Simulation summary

CrB-type CaSi (Cmcm), (001) surface, 3.9 Å film | DFT (PBE) | γ_surf: 0.85 J/m2
rutile-type ZrO₂(001) surface, 9.7 Å slab | RPBE (remark: doubtful: it includes the strain energy of another functional's geometry) | γ_surf: 1.29 J/m2 [experiment: ZrO2 (monoclinic, P21/c): mean surface energy = 1.9 J/m² (surface enthalpy, derived from calorimetric data)]
lacunar spinel Mo₄GaS₈(001) surface (F4̄3m), 14.5 Å slab | DFT (PBEsol) | γ_surf: 0.53 J/m2
TiNiGeSi (Pmn21), (100) surface, 5.8 Å film | SevenNet-0 (machine-learned potential) | γ_surf: 1.07 J/m2
BaSr(010) surface (Cmmm), 13.4 Å slab | DFT (PBE) (remark: doubtful: it includes the strain energy of another functional's geometry) | γ_surf: 0.34 J/m2
Ga₃AsSb₂(112̄0) surface (P3m1), 4.3 Å slab | DFT (PBE) | γ_surf: 0.35 J/m2
Zr2CN (P4/mmm), (110) surface, 9.2 Å film | DFT (PBEsol) | γ_surf: 1.61 J/m2
MoSn₂(0001) surface (P6₂22), 7.4 Å slab | PET-MAD-S 1.6+D3(BJ) (machine-learned potential) | γ_surf: 1.47 J/m2
Pt₂Al₃(101̄0) surface (P3̄m1), 7.3 Å slab | DFT (PBEsol) | γ_surf: 2.06 J/m2
Li2AgP (P63/mmc), (0001) surface, 11.4 Å film | DFT (PBEsol) | γ_surf: 0.49 J/m2
MnGe (P213), (001) surface, 9.4 Å film | rSCAN (remark: doubtful: it includes the strain energy of another functional's geometry) | γ_surf: 1.18 J/m2
Ni₂GeSi(010) surface (P2₁/m), 8.4 Å slab | DFT-LDA (remark: doubtful: it includes the strain energy of another functional's geometry) | γ_surf: 2.17 J/m2
MnS(001) surface (Fm3̄m), 9.9 Å slab | SevenNet-0 (machine-learned potential) (remark: not the ground state) | γ_surf: 0.35 J/m2
SnO₂(0001) surface (P3₁21), 8.5 Å slab | SevenNet-0 (machine-learned potential) | γ_surf: 0.43 J/m2
chalcopyrite AgInSe₂(110) surface (I4̄2d), 4.3 Å slab | DFT (PBEsol) | γ_surf: 0.30 J/m2
alpha-Ga₂O₃(0001) surface (R3̄c), 9.1 Å slab | PET-MAD-S 1.6 (machine-learned potential) | γ_surf: 1.21 J/m2
GaP(0001) surface (R3̄m), 6.3 Å slab | r2SCAN+D3(BJ) (remark: doubtful: it includes the strain energy of another functional's geometry) | γ_surf: 1.18 J/m2 [experiment: GaP (zinc-blende, F-43m): surface energy = 1.9 J/m² ((110) face)]
khatyrkite (Al₂Cu), (101) face, 9.5 Å slab | EAM (force field) | γ_surf: 1.22 J/m2
HfZrO₄(010) surface (Pmmn), 3.6 Å slab | DFT (PBE) | γ_surf: 0.81 J/m2
cubic ZnSe(110) surface, 8.0 Å slab | DFT (PBEsol) | γ_surf: 0.41 J/m2 [experiment: surface energy = 0.6 J/m² ((110) face, fracture energy, fracture experiments)]
LiCoAs(001) surface (P4/nmm), 6.1 Å slab | SevenNet-0 (machine-learned potential) | γ_surf: 0.34 J/m2
TaSiAs(100) surface (P4/nmm), 7.0 Å slab | DFT (PBEsol) | γ_surf: 2.15 J/m2
PtNiGeSi(100) surface (Pmn2₁), 3.5 Å slab | MACE-MPA-0 (machine-learned potential) | γ_surf: 1.08 J/m2
In₃AlGaP₅(010) surface (Cm), 8.1 Å slab | AM05 (remark: doubtful: it includes the strain energy of another functional's geometry) | γ_surf: 0.70 J/m2
bcc Fe (Im-3m), (111) surface, 5.6 Å film | MACE-MPA-0 (machine-learned potential) | γ_surf: 2.65 J/m2 [experiment: Fe (Im-3m): mean surface energy = 2.1 J/m² (generally measured just below the melting point)]
hcp Co(0001) surface, 15.8 Å slab | DFT-LDA (remark: doubtful: it includes the strain energy of another functional's geometry) | γ_surf: 3.44 J/m2 [experiment: Co (β (HCP), P63/mmc): mean surface energy = 2.1 J/m²]
Ga₅P₂As₃(112̄0) surface (R3m), 5.9 Å slab | PBEsol+D3 (remark: doubtful: it includes the strain energy of another functional's geometry) | γ_surf: 0.98 J/m2
Mg₂SSe(112̄0) surface (R3m), 4.1 Å slab | r2SCAN meta-GGA (remark: doubtful: it includes the strain energy of another functional's geometry) | γ_surf: 0.50 J/m2
Bi₂O₂Se(101) surface (I4/mmm), 11.2 Å slab | DFT-LDA | γ_surf: 0.78 J/m2
hexagonal TaSi₂(0001) surface, 6.6 Å slab | DFT-LDA (remark: doubtful: it includes the strain energy of another functional's geometry) | γ_surf: 2.81 J/m2
B1 MgO(110) surface, 7.5 Å slab | PBE+D3 (remark: doubtful: it includes the strain energy of another functional's geometry) | γ_surf: 2.58 J/m2 [experiment: MgO (Fm-3m): mean surface energy = 1.04 J/m² (total surface energy, extrapolated to 0 K, heat of solution)]
KNi₂S₂(101) surface (I4/mmm), 11.0 Å slab | DFT (PBE) | γ_surf: 0.32 J/m2